First-principles data

[r²SCAN+rVV10 on r²SCAN geometries] bare Si(100), with buckled dimers (p(2×2)), one impact of a neutral 25 eV Br atom, incident along the normal, aimed at a point 0.1 Å from the highest Si atom, on a line that passes 0.10 Å from Si at the top and 1.82 Å from Si 1.4 Å below the top, slab at 0 K, at the moment of the greatest force on the projectile (remark: not checked against measurements; one trajectory, not a mean): E_pot relative to the resting slab plus the isolated projectile = 4.22 eV
[HSE] Si3N4/Si(001) stack, N atom (bonded to 2 Si at 1.66 to 1.67 Å with an angle of 128°; 2.5 Å from the defect's centre; 0.3 Å into the amorphous Si3N4 from the interface) at interstitial H (charge -1; 0.8 Å into the Si from the interface) in a stack (remark: one small model of the interface): ground-state N partial charge from intrinsic atomic orbitals = -1.16 e